At the r2SCAN level, monoclinic AlSr3Si3 (space group No. 12) shows a bulk modulus of 44 GPa.